Compound & Space group & Functional & Result \\
\hline
delafossite silver iron oxide & R-3m, #166 & r2SCAN+U & net magnetization 0.00 μB/atom \\
CuHf2Ge2(001) surface & C2/m, #12 & r²SCAN & surface energy per unit area 1.54 J/m^2 \\
BeZn4S5 & I-4, #82 & TASK & theoretical band gap 4.40 eV \\
Ba5LaO6 & C2/m & r²SCAN & V/N 20.4 Å³ per atom \\